Al(C2H5)2F adsorbate on γ-phase TiAl(110) with Al termination
functional: rev-vdW-DF2
Al–F bond distance in the adsorbate: 1.88 Å

Al(N(CH3)2)3F adsorbate on the (110) face of RhAl terminated by aluminum and rhodium
functional: rev-vdW-DF2
Al–F bond distance in the adsorbate: 1.69 Å